Calculations on CH3CH2C(O)CHCHCHCHCH adsorbed on Mo(110) with r²SCAN+rVV10//rev-vdW-DF2 (remark: the same calculation in rev-vdW-DF2 missed its lab check) yield a formation energy (against CH4(g), H2O(g) and H2(g)) of 5.03 eV.

Calculations on CCH2CH2C adsorbed on the Ru (0001) facet with rev-vdW-DF2 (remark: this method missed its lab check) yield a formation energy (against CH4(g) and H2(g)) of 2.76 eV.

Calculations on PF2 adsorbed on Rh(111) with r²SCAN+rVV10//rev-vdW-DF2 (remark: the same calculation in rev-vdW-DF2 missed its lab check; the slab's lower magnetic state isn't used) yield a formation energy (against HF(g), PH3(g) and H2(g)) of -3.27 eV.

Calculations on CCOH adsorbed on the Ir (211) facet with r²SCAN+rVV10//rev-vdW-DF2 (remark: the same calculation in rev-vdW-DF2 missed its lab check) yield a formation energy (against CH4(g), H2O(g) and H2(g)) of 2.13 eV.

Calculations on the O-site Cl dopant in a-InGaZnO4 (at an O site originally bonded to Ga at 1.93 Å, Zn at 1.95 Å, Ga at 1.97 Å, Fermi level at the conduction band minimum, against ½Cl2 and ½O2) with DD-PBE0 (remark: a learned potential made the glass; not checked against measurements; one site in one model) yield a formation energy (charge +1) of 1.23 eV.